First-principles data

surface reaction CH3C(CH)C(CH)CH3_ads → CH3C(C)C(CH)CH3_ads + H_ads on single-crystal Ru(10-11) | harmonic transition-state theory on rev-vdW-DF2 (remark: this method missed its lab check on barriers) | log10 of the forward rate constant in s⁻¹ (200 °C): 10.9 | log10 of the forward rate constant in s⁻¹ (300 °C): 11.3 | log10 of the forward rate constant in s⁻¹ (400 °C): 11.6 | log10 of the backward rate constant in s⁻¹ (300 °C, per site at unit coverages): 4.6
gas-phase reaction TeH(OtBu) → TeH + OtBu | a collision-limit estimate on PBE0-D3(BJ) (remark: not checked against measurements; spin-orbit coupling is treated only roughly) | log10 of an upper bound on the high-pressure rate constant in s⁻¹ (200 °C): -4.0 | log10 of an upper bound on the high-pressure rate constant in s⁻¹ (300 °C): -0.2 | log10 of an upper bound on the high-pressure rate constant in s⁻¹ (400 °C): 2.4